DFT results

Crystal	Space group	System	Theory	Remark	Result	observed
half-Heusler LiGaSi	-	-	r²SCAN	-	effective e33 along the optimum direction 0.15 C/m²; max. longitudinal piezo coefficient d 1.1 pC/N; largest piezoelectric shear constant d 2.0 pC/N; absolute value of the hydrostatic piezoelectric charge coefficient 0.0 pC/N; largest longitudinal piezoelectric voltage constant 6.5 mV m/N; max. thickness-mode k² 0.1 %	-
claudetite (arsenic(III) oxide)	No. 14	-	r2SCAN+rVV10	-	ω_max 857 cm^-1; maximum ωLO(Γ) 857 cm^-1; average phonon frequency 355 cm^-1; first-moment Debye temperature 682 K; width of the largest phonon bandgap 93 cm^-1; energy of zero-point lattice vibrations 66.1 meV per atom	As2O3 (phase not stated): Debye temperature = 140 K (calorimetric)
trigonal AgZnGaF6	No. 163	-	r²SCAN	-	frequency of the strongest IR mode 370 cm^-1; highest infrared intensity among the vibrational modes 702 km/mol; summed IR intensity ΣI_IR 1831 km/mol; maximum polar-mode LO frequency ωLO 534 cm^-1	-
rhombohedral Ca2NiTiO6	No. 148	-	r2SCAN+U	-	average on-site force constant of Ca 113 N/m; average on-site force constant of Ni 527 N/m; average on-site force constant of Ti 292 N/m; average on-site force constant of O 199 N/m	-
monoclinic LaY3O6	No. 5	electrons as charge carriers	HSE06+SOC	-	Seebeck coefficient S at room temperature and doping concentration 1e+18 cm⁻³ -419 μV K⁻¹; Seebeck coefficient S at room temperature and doping concentration 1e+19 cm⁻³ -228 μV K⁻¹; Seebeck coefficient S at room temperature and doping concentration 1e+20 cm⁻³ -77 μV K⁻¹; Seebeck coefficient S at room temperature and doping concentration 1e+21 cm⁻³ -10 μV K⁻¹	-
monoclinic La2SnSe4	No. 12	-	r2SCAN and r2SCAN+rVV10	-	maximum polar-mode LO frequency ωLO 216 cm^-1	-
monoclinic In2Sn3S7	No. 11	-	r²SCAN	-	frequency of the strongest IR mode 143 cm^-1; highest infrared intensity among the vibrational modes 1810 km/mol; summed IR intensity ΣI_IR 7703 km/mol; maximum polar-mode LO frequency ωLO 320 cm^-1	-
half-Heusler HoNiBi	-	p-type conduction	r2SCAN+SOC	The undoped crystal's own electrons and holes change the coefficient by 10 μV/K or more up to 10¹⁸ per cm³ at 300 K, up to 10¹⁹ at 600 K and up to 10²⁰ at 900 K, and the second set's often at heavier doping and lower temperature too. Those values, of which some even have their sign reversed, hang on the gap, and on giving electrons and holes the same relaxation time. In the DFT code and without spin-orbit coupling, HSE06 gives these bands a gap of 0.30 eV	Seebeck coefficient S at room temperature and doping concentration 1e+18 cm⁻³ 347 μV K⁻¹; Seebeck coefficient S at room temperature and doping concentration 1e+19 cm⁻³ 248 μV K⁻¹; Seebeck coefficient S at room temperature and doping concentration 1e+20 cm⁻³ 94 μV K⁻¹; Seebeck coefficient S at room temperature and doping concentration 1e+21 cm⁻³ 27 μV K⁻¹	-